Computed values

compound, symmetry, case, theory, remark, result
uncovered (110) face of tantalum, -, "Cl atom (bonded to 3 Ta of the surface) of the adsorbed product of the step HfCl4 → HfCl3* + Cl*, surface coverage 0.81 nm⁻²", r2SCAN+rVV10, the product may have lower forms, minimum Cl–Ta bond distance to the substrate 2.52 Å; max. Cl-Ta bond length (adsorbate-substrate) 2.75 Å; vertical distance above the highest heavy atom of the adsorbate-free surface 1.8 Å
Si(CH3)3(OC(CH3)(CHC(CH3)(O)))* → acac* + Si(CH3)3* on Cu(111), -, acac: acetylacetonate, harmonic transition-state theory on RPBE//rev-vdW-DF2, -, log10 of the backward rate constant in site⁻¹ s⁻¹ at 300 °C and unit coverages 1.1; log10 of the probability of reaction per surface impingement from the gas at 300 °C -29.4
otherwise clean GaAs(001) c(4×4)α, -, "reaction AsH3(g) + Cl* → AsH2* + HCl(g) (exchange with a surface group; the molecule's H atom bonds to the surface group's Cl atom, and the rest of the molecule stays on the surface) at a surface Ga atom, an adjacent As H-terminated, middle dimer in its block, cell 1.28 nm²", HSE06-D3(BJ)//r2SCAN+rVV10, not checked against measurements; a lower path may exist; the barrier may be largely the molecule's release from another site, activation energy from the adsorbed state 1.58 eV; transition-state energy relative to the separated reactants 0.75 eV; reverse barrier from the adsorbed products 0.26 eV
amorphous SiO2 with 4.1 OH per nm², -, "band of the O-H stretch of weakly hydrogen-bonded OH bonded to Si (one mode per cell) at the reacting site after the step O-H* + O-MoOCl3* → (O)2MoOCl2* + HCl (earlier: MoOCl4 binds at O-H and loses Cl as HCl), 1.5 nm² cell", rev-vdW-DF2, "such values missed their lab check in r2SCAN+rVV10; one small patch, and a learned potential made the glass; the product may have lower forms", harm. freq. 3457 cm^-1
monoclinic HfO2, P2_1/c, "Ca substituting for Hf adjacent to Zr substituting for Hf, charge -2, atom: Ca with 7 O at 2.20 to 2.40 Å, part of the defect", r2SCAN ΔSCF, "such values missed their lab check, which had only other elements", Ca 2p core-level binding energy shift relative to substitutional Ca on the Hf site in charge state -2 0.03 eV; initial-state Ca 2p binding-energy shift with respect to the Ca_Hf defect with charge -2 0.04 eV; final-state contribution to the Ca 2p core-level shift relative to Ca on the Hf site in charge state -2 -0.01 eV
uncoated rutile-phase TiO2(110), -, "ordered monolayer of the phosphonic acid C11H25O3P (R-PO(OH)2 → RPO3H* + H*, R = undecyl, H* on a surface anion)", rev-vdW-DF2, "this kind of calculation missed its lab check; sensitive to the slab's thickness; at one density or more, not every molecule is bonded to the surface; at one density or more, protons moved, so the layer isn't quite the equation's product", "most stable coverage by energy per molecule (among 2.61, 3.49 and 5.23) 2.61 molecules/nm²"
Ru2Al3, I4/mmm, "interstitial Ar, most stable site, Ar next to 2 Al and 4 Ru, host Al displaced off the lattice sites", r2SCAN, -, QTAIM atomic charge q(Ar) -0.48 e; QTAIM atomic basin volume of Ar 13.2 Å^3
gas-phase ligand exchange Ti(N(CH3)2)3Cp + SiH2Cl2 → Ti(N(CH3)2)2CpCl + SiH2ClN(CH3)2, -, -, ωB97M-V//ωB97X-D3(BJ), not checked against measurements, 298 K activation enthalpy for the singlet channel measured from the separated-reactant asymptote 19.4 kJ/mol
h-BN, P6_3/mmc, "N-on-B antisite defect adjacent to a N-on-B antisite defect, at the measured lattice, charge -1, spin 1/2, about C1 symmetry, nucleus: N with 1 N at 1.40 Å and 1 B at 1.41 Å, 2.21 Å from the atom with the most spin", DD-PBE0 on HSE06 geometries, "a lower, rearranged state exists", isotropic ¹⁴N hfcc 49.0 MHz; axial part b of the ¹⁴N hyperfine interaction (A∥ = a_iso + 2b) 12.2 MHz; ¹⁴N NQCC 5.18 MHz; spin-up minus spin-down electron count in the atom's Voronoi cell 0.215 electrons
an O vacancy near the interface of SiO2 on Si3N4 (model 2), -, "5.4 Å into the amorphous SiO2 from interface 1, at a site bonded to 2 Si", TASK, one site in one model; a metastable level in HSE06; the carrier is trapped on other atoms nearby; its rebonding leaves an atom further out short of a bond; the same calculation in HSE06 missed its lab check, +2/+1 CTL referenced to the VBM of amorphous Si3N4 0.17 eV
Re_i in amorphous Zr41Si11N48, -, "atom relaxed after insertion at the largest voids, unweighted mean over sites", r2SCAN, a learned potential made the glass, "Bader effective charge of Re at its stable site, positive for electron loss -0.24 e; atoms-in-molecules (AIM) volume of Re at its stable site 20.1 Å^3; μ(Re) at the equilibrium site 0 μB; d_min(Re–X) at rest, X = any neighbouring atom 2.10 Å"
the reaction Al(iPr-amd)I* → Al(iPr-amd)* + I* on Al-terminated NiAl(100), -, "iPr-amd: N,N'-diisopropylacetamidinate", rev-vdW-DF2, "this method missed its lab check; the barrier may be far too high, as the top wasn't joined to the reactant; no saddle, as the path falls straight to the products", "maximum energy along the proposed reaction path, relative to the adsorbed reactant 0.34 eV"
TaF5 + CH3CH2OH → Ta(CH3CH2O)F4 + HF (gas-phase protonolysis), -, -, ωB97X-D3(BJ), -, d(Ta–O) of the new bond in the first product 1.83 Å; Mayer bond order of the first product's new tantalum–oxygen bond 1.22; q_Hirshfeld(Ta) in product 1 0.97 e; H-F bond length in the second product (bond formed by the reaction) 0.93 Å; Mayer bond order of the second product's new hydrogen–fluorine bond 0.97
hydroxylated hexagonal La2O3(0001) (10.0 OH/nm²), -, "C atom (bonded to O and 2 C, and to O of the surface) of intact adsorbed acetylacetone (enol), surface coverage 0.83 nm⁻²", r2SCAN ΔSCF on r2SCAN+rVV10 geometries, "not checked against measurements; one of several forms of this termination; the surface is metastable, as it has a lower form; at best metastable, as a reacted form is lower; a bond of the surface opens; a little less sure, as it converged slowly", "EB(C 1s) − EB(C 1s of Hacac gas, site bonded to O and 2 C with heavy atoms at 1.25, 1.43 and 1.50 Å) -1.61 eV; final-state (screening) part of the C 1s shift (relative to C bonded to O and 2 C in gaseous Hacac, 1.25, 1.43 and 1.50 Å from its heavy neighbours) -1.21 eV"
splitting of surface-bound CH3OH into surface-bound CH2OH and H on the ruthenium (10-15) surface already carrying 1.8 cyclopentadienyl ligands per square nanometer, -, supercell area of 1.69 nm², optB88-vdW//rev-vdW-DF2, not checked against measurements, "surface reaction energy ΔE, each adsorbate in its own cell -0.14 eV"
bridged organosilica glass (SiCOH) with 25% CH2 and 75% O bridges (simulated as Si32C16O48H32), -, "one HF molecule, at one cell's bottleneck, in a ring of 8 Si, 2 C and 6 O atoms, centred 2.17 Å from the nearest atom of the undisturbed glass, closest contact H to O 1.57 Å", transition-state theory on r2SCAN+rVV10, not checked against measurements; the glass is a bond-switching model; may hold only below about 10^2 Pa; uncertain by an order of magnitude or more; a real film may be far more permeable, "log₁₀[P/(mol m⁻¹ s⁻¹ Pa⁻¹)] (that cell, dilute gas, 25 °C) -15.6"